{"compound": "YSc₂N₃", "space_group": "No. 15", "method": "r²SCAN", "lattice constant a [Å]": 5.695, "lattice constant b [Å]": 9.874, "lattice constant c [Å]": 5.682, "β of the conventional cell [°]": 109.3}
{"compound": "Zr4N4Cl3I", "system": "sheet", "method": "r²SCAN", "lattice constant a [Å]": 7.174, "lattice constant b [Å]": 8.238, "mean distance to the nearest neighbour [Å]": 2.333, "height between the outermost atoms [Å]": 6.061, "mean distance from I to its 2 nearest neighbours [Å]": 2.975}
{"compound": "PdNi", "space_group": "No. 166", "system": "aluminum on the nickel site, x_Al = 25%", "method": "LDA", "lattice constant a [Å]": 2.651, "lattice constant c [Å]": 12.44, "mean distance from the doped site to its 12 nearest neighbours [Å]": 2.614, "change in volume per atom [%]": 2.096}
{"compound": "Ge3Si3N8", "space_group": "C2", "system": "Sb substituting for Ge (site 2 of 2), 1 in 6", "method": "LDA", "lattice constant a [Å]": 9.387, "lattice constant b [Å]": 6.713, "lattice constant c [Å]": 6.535, "mean distance from the doped site to its 4 nearest neighbours [Å]": 2.053, "change in volume per atom [%]": 3.439}
{"compound": "FeCo3Si4", "space_group": "R3", "method": "PBEsol", "lattice constant a [Å]": 6.222, "lattice constant c [Å]": 7.600, "density [g/cm³]": 6.745, "mean distance to the nearest neighbour [Å]": 2.286, "mean distance from Fe to its 13 nearest neighbours [Å]": 2.517}
{"compound": "La₂TiBiO₆", "space_group": "No. 146", "system": "zirconium on the titanium site, 1 of 4 replaced", "method": "PBEsol", "lattice constant a [Å]": 5.952, "lattice constant c [Å]": 15.51, "mean distance from the doped site to its 3 nearest neighbours [Å]": 2.029, "change in volume per atom [%]": 1.125}
{"compound": "LaScH₄", "space_group": "No. 166", "method": "PBE", "lattice constant a [Å]": 3.672, "lattice constant c [Å]": 18.44}
{"compound": "M'-YTaO₄", "system": "phosphorus on the oxygen site (4-fold site), x_P = 12.5%", "method": "PBEsol", "lattice constant a [Å]": 5.119, "lattice constant b [Å]": 5.897, "lattice constant c [Å]": 5.867, "mean distance from the doped site to its nearest neighbour [Å]": 2.499, "change in volume per atom [%]": 18.01}
{"compound": "CaO", "system": "thin (001)-oriented layer, thickness ≈ 14 Å", "method": "PBEsol", "lattice constant a [Å]": 3.377, "mean distance to the nearest neighbour [Å]": 2.356, "height between the outermost atoms [Å]": 11.88}
{"compound": "Ag₅CuSn₂", "space_group": "No. 25", "method": "PBEsol", "lattice constant a [Å]": 4.688, "lattice constant b [Å]": 5.808, "lattice constant c [Å]": 5.141}
{"compound": "ScGa₂AlN₄", "space_group": "No. 111", "method": "PBE", "lattice constant a [Å]": 4.625, "lattice constant c [Å]": 4.558, "density [g/cm³]": 4.554, "mean distance to the nearest neighbour [Å]": 1.958, "mean distance from Sc to its 4 nearest neighbours [Å]": 2.072}
{"compound": "Ti₂AlN", "space_group": "No. 194", "system": "carbon on the nitrogen site, 1 of 8 replaced", "method": "PBEsol", "lattice constant a [Å]": 2.974, "lattice constant c [Å]": 13.53, "mean distance from the doped site to its 6 nearest neighbours [Å]": 2.076, "change in volume per atom [%]": 0.670}
{"compound": "Ga₃PAs₂", "space_group": "No. 156", "system": "bismuth on the arsenic site (site 1 of 2), biaxial ε∥ = +0.5% in (0001) ({111} in cubic indices), 12.5% Bi", "method": "PBE", "lattice constant a [Å]": 4.025, "lattice constant c [Å]": 9.928, "mean distance from the doped site to its 4 nearest neighbours [Å]": 2.647, "change in volume per atom [%]": 1.405}
{"compound": "WMo", "space_group": "Cmmm", "method": "PBE", "lattice constant a [Å]": 3.174, "lattice constant b [Å]": 4.485, "lattice constant c [Å]": 13.46, "density [g/cm³]": 14.55, "mean distance to the nearest neighbour [Å]": 2.742, "shortest distance between two atoms [Å]": 2.738}
{"compound": "Sc₃Al₂N₅", "space_group": "No. 166", "method": "PBEsol", "lattice constant a [Å]": 3.053, "lattice constant c [Å]": 37.34}
{"compound": "MoCrSi₂", "space_group": "No. 4", "method": "r²SCAN", "lattice constant a [Å]": 4.721, "lattice constant b [Å]": 4.733, "lattice constant c [Å]": 4.722, "density [g/cm³]": 6.426, "mean distance to the nearest neighbour [Å]": 2.363, "β of the conventional cell [°]": 90.71}